Simulation summary

PtPdSi2 in P21/m, (010) surface, 7.2 Å film by PBE → ⟨dNN⟩ 2.404 angstrom, distance between the top and bottom atomic planes of the slab 5.312 angstrom, minimum nearest-neighbour distance 2.362 angstrom
ScAlO3 in R3c, (11-20) surface, 5.1 Å film by PBEsol → ⟨dNN⟩ 1.877 angstrom, distance between the top and bottom atomic planes of the slab 4.151 angstrom, minimum nearest-neighbour distance 1.784 angstrom
MnP-type WP in Pnma, (100) surface, 5.7 Å film by PBEsol → ⟨dNN⟩ 2.424 angstrom, distance between the top and bottom atomic planes of the slab 4.580 angstrom, minimum nearest-neighbour distance 2.371 angstrom
MgHf₂N₃I(110) in P4/mmm, slab thickness = 11.2 Å by PBE → ⟨dNN⟩ 2.304 angstrom, distance between the top and bottom atomic planes of the slab 11.71 angstrom, minimum nearest-neighbour distance 2.112 angstrom